At the PBE+D3(BJ) level, trigonal ordered ZrS1.5Te0.5 (space group P3m1, #156) ((0001) in-plane biaxial strain of +3%, no out-of-plane cell relaxation) shows an electronic density of states near the Fermi level (within about 0.2 eV) of 0.432 states/eV per atom, a total energy per atom referenced to zero strain of 17.50 meV/atom and a mean in-plane stress σ∥ (positive = tensile) of 3.913 GPa.